According to r2SCAN+rVV10, monoclinic Co3PdSe8 [C2/m] has a mean Co Bader volume of 10.3 Å^3, a mean Pd Bader volume of 15.4 Å^3 and a mean Se Bader volume of 21.6 Å^3.
At the r2SCAN+rVV10 level, triclinic C3H9AsN6O4 [P-1] shows a mean C Bader volume of 4.5 Å^3, a mean H Bader volume of 2.4 Å^3, a mean As Bader volume of 8.1 Å^3, a mean O Bader volume of 17.4 Å^3 and a mean N Bader volume of 15.8 Å^3.
At the r2SCAN level, orthorhombic Ba3GaAlGe2 [Imm2] shows a mean Ba Bader volume of 31.2 Å^3, a mean Ga Bader volume of 28.6 Å^3, a mean Al Bader volume of 18.3 Å^3 and a mean Ge Bader volume of 40.4 Å^3.
According to r2SCAN, tetragonal MnNiRh2 [I-4m2] has a mean Mn Bader volume of 9.9 Å^3, a mean Ni Bader volume of 11.3 Å^3 and a mean Rh Bader volume of 15.3 Å^3.
According to r2SCAN, orthorhombic YPd2Ga5 [Immm] has a mean Y Bader volume of 16.9 Å^3, a mean Pd Bader volume of 20.9 Å^3 and a mean Ga Bader volume of 16.5 Å^3.
According to r2SCAN, Sc3Cu2Ga [P-3m1] has a mean Sc Bader volume of 11.7 Å^3, a mean Cu Bader volume of 22.3 Å^3 and a mean Ga Bader volume of 25.7 Å^3.
At the r2SCAN level, hexagonal Pd6Sn2P [P-62m] shows a mean Pd Bader volume of 16.6 Å^3, a mean Sn Bader volume of 16.3 Å^3 and a mean P Bader volume of 12.6 Å^3.
According to r2SCAN, Li2Ca3N6 [Pmma] has a mean Li Bader volume of 3.0 Å^3, a mean Ca Bader volume of 13.4 Å^3 and a mean N Bader volume of 13.3 Å^3.
At the r2SCAN+U level, triclinic Rb7DyFe6O2(PO4)8 [P-1] shows a mean Rb Bader volume of 26.9 Å^3, a mean Dy Bader volume of 13.6 Å^3, a mean Fe Bader volume of 8.3 Å^3, a mean P Bader volume of 2.8 Å^3 and a mean O Bader volume of 16.0 Å^3.
According to r2SCAN, cubic LaScMgGa [F-43m] has a mean La Bader volume of 26.4 Å^3, a mean Sc Bader volume of 15.9 Å^3, a mean Mg Bader volume of 20.1 Å^3 and a mean Ga Bader volume of 35.0 Å^3.
According to r2SCAN+rVV10, rhombohedral Tl2ScGaI6 [R3] has a mean Tl Bader volume of 35.7 Å^3, a mean Sc Bader volume of 11.5 Å^3, a mean Ga Bader volume of 23.0 Å^3 and a mean I Bader volume of 48.8 Å^3.
According to r2SCAN+rVV10, monoclinic C10H20N4O6 [P21/c] has a mean C Bader volume of 7.5 Å^3, a mean H Bader volume of 4.9 Å^3, a mean O Bader volume of 16.5 Å^3 and a mean N Bader volume of 13.2 Å^3.
According to r2SCAN, tetragonal Zn4AsNI2 [I-4] has a mean Zn Bader volume of 15.7 Å^3, a mean As Bader volume of 27.8 Å^3, a mean N Bader volume of 15.4 Å^3 and a mean I Bader volume of 40.4 Å^3.
According to r2SCAN, trigonal Zn4Ga7Al [P-3m1] has a mean Zn Bader volume of 15.5 Å^3, a mean Ga Bader volume of 18.1 Å^3 and a mean Al Bader volume of 12.8 Å^3.
According to r2SCAN, orthorhombic Y2PaMoO8 [Cmmm] has a mean Y Bader volume of 12.4 Å^3, a mean Pa Bader volume of 16.1 Å^3, a mean Mo Bader volume of 9.9 Å^3 and a mean O Bader volume of 14.7 Å^3.
According to r2SCAN, orthorhombic V2Rh5Ge [Pbam] has a mean V Bader volume of 9.3 Å^3, a mean Rh Bader volume of 15.6 Å^3 and a mean Ge Bader volume of 12.3 Å^3.